HSE06 predicts that CoF3 (space group R-3c) has a net magnetization of 1.00 μ_B/atom.

r2SCAN predicts that Sn3Ge4C (space group P3m1) (remark: without LO-TO splitting) has an ω_max(Γ) of 571 cm^-1.

PBEsol gives CaNi2AgZn2 (space group P-3m1) a mean atomic volume of 16.2 Å3/atom.

PBEsol predicts that Ba4O3F2 (space group C2/m) has a low-frequency dielectric constant of 21.5.

PBEsol gives CaBi2HfO6 (space group R3) a calculated minimum direct energy gap of 3.210 eV.

LDA gives Eu2SeTe (space group Pmmn) an average DOS within approximately ±0.2 eV of the Fermi level of 1.842 states/eV per atom, a spin polarization near the Fermi level of 94.70 % and a largest single-site spin moment (m_max) of 6.763 μ_B.

HSE06 gives In4GaP4Sb (space group Imm2) (at 6 GPa) (remark: without LO-TO splitting) an ω_max(Γ) of 366 cm^-1.

PBEsol on HSE06 bands + spin-orbit coupling gives InGaZnO4 (space group R3m) a directionally averaged electron mobility at 300 K of 329.0 cm²/(V s), a basal-plane electron mobility at 300 K of 347.9 cm²/(V s) and a μn (∥ c, T = 300 K) of 291.2 cm²/(V s). As measured, InGaZnO4 (amorphous) has an electron mobility of 10 cm²/(V s) (298 K, film deposited at room temperature), an electron mobility of 2.5 cm²/(V s) (Hall mobility, low-quality film (low laser fluence), as deposited, 3-5e19 carriers per cm3) and an electron mobility of 20.8 cm²/(V s) (7.7e+19 carriers per cm³, 298 K, Hall mobility, n-type, nominal target composition, film Zn content differs, van der Pauw).

r2SCAN gives Au3Sn6Bi2Sb (space group C2/m) an average bond length from Sb to its 6 closest atoms of 3.069 Å and an average bond length from Bi to its 6 closest atoms of 3.147 Å.

PBEsol gives SnGe3O8 (space group Cmmm) a calculated band-gap energy of 1.19 eV.

Stillinger-Weber (force field) predicts that Hg2Zn3SSe4 (space group R3m) ((11-20) plane strained biaxially by +2.4%) has a lowest zone-centre optic mode frequency (negative when imaginary) of 33.72 cm^-1.

r2SCAN predicts that Al3PAs2 (space group I-4m2) ((001) plane strained biaxially by +2%) has an out-of-plane strain normal to (001) of -1.972 %.